{"compound": "Y3Mg3RhCuZn", "space_group": "P-6", "system": "(11-20) surface plane, 2 Mg termination above RhCuZn", "method": "r²SCAN", "work function Φ [eV]": 3.47}
{"compound": "kesterite Cu2BeSnSe4", "system": "(110) surface plane, half a layer of Se termination above CuBe", "method": "r²SCAN", "work function Φ [eV]": 5.63}